* amorphous form of InGaZnO₄, O atom (bonded to 2 In, 1 Ga and 1 Zn; 3.26 Å from the defect) at interstitial H (charge -1; as a hydroxyl; nearest metals Zn at 2.2 Å, Ga at 2.2 Å, Ga at 2.6 Å, Zn at 2.8 Å and In at 3.1 Å): r2SCAN (remark: such values missed their lab check; a learned potential made the glass; metals trap two of the electrons, and in HSE06 such forms are almost never as stable as charge +1; includes a lasting rearrangement of the glass) ¹⁷O quadrupole coupling C_Q (eQV_zz/h) -3.26 MHz, η (EFG) 0.47